Simulation summary

[DFT (r2SCAN)] C (Fd-3m), interstitial Si (remark: this charge state isn't settled): nearest-neighbour Si–C distance, charge state 0 = 1.67 Å